At the GGA-PBEsol level, Au2ZnCl4 in I-42m (remark: doubtful) shows a direction-averaged optical dielectric constant of 4.797 and a directionally averaged long-wavelength refractive index of 2.190.

According to GGA-PBEsol, pyrochlore lutetium dititanate (uniaxial [001] strain of -0.5%) has a direction-averaged optical dielectric constant of 6.092, a directionally averaged long-wavelength refractive index of 2.468 and a birefringence n∥ − n⊥ relative to the optic axis of -0.006.

At the GGA-PBEsol level, Na2Au2Ba2Te3Se in P1 shows a direction-averaged optical dielectric constant of 6.530 and a directionally averaged long-wavelength refractive index of 2.555.

At the r²SCAN level, Ga2TeS2 in I41md shows a direction-averaged optical dielectric constant of 5.832, a directionally averaged long-wavelength refractive index of 2.415 and a birefringence n∥ − n⊥ relative to the optic axis of -0.082.

At the r²SCAN level, ScAuO3 in Cmmm (remark: doubtful) shows a direction-averaged optical dielectric constant of 6.210 and a directionally averaged long-wavelength refractive index of 2.492.

According to r2SCAN+D3(BJ), Sc3In2GaN6 in P3m1 ([1-100]–[0001] shear strain: +3.38%) has a direction-averaged optical dielectric constant of 6.264 and a directionally averaged long-wavelength refractive index of 2.503.

According to r²SCAN, CsRbAuSb in P21/m (remark: doubtful) has a direction-averaged optical dielectric constant of 6.421 and a directionally averaged long-wavelength refractive index of 2.534.

According to r2SCAN+D3(BJ), In3AuO6 in P-1 has a direction-averaged optical dielectric constant of 5.437 and a directionally averaged long-wavelength refractive index of 2.332.

At the GGA-PBEsol level, Na2Ca2AsP in P-4m2 shows a direction-averaged optical dielectric constant of 6.313, a directionally averaged long-wavelength refractive index of 2.513 and a birefringence n∥ − n⊥ relative to the optic axis of 0.002.

At the r²SCAN level, Y5LiS8 in I-4 shows a direction-averaged optical dielectric constant of 7.054, a directionally averaged long-wavelength refractive index of 2.656 and a birefringence n∥ − n⊥ relative to the optic axis of 0.030.

At the r2SCAN+D3(BJ) level, CuInSO in C2/m (remark: doubtful) shows a direction-averaged optical dielectric constant of 6.060 and a directionally averaged long-wavelength refractive index of 2.462.

According to DFT-LDA, CsCaP in P4/nmm (at 8 GPa) (remark: doubtful) has a direction-averaged optical dielectric constant of 7.168 and a directionally averaged long-wavelength refractive index of 2.677.